First-principles data

Formula, Space group, Case, Functional, Electron effective mass [m_e]
hexagonal Zr₃Si₃N₈, P6̄, constrained to the Ge₃Si₃N₈ lattice, PBEsol, 0.46
Pb2Zn3S4Se, R3m, -, r2SCAN, 0.96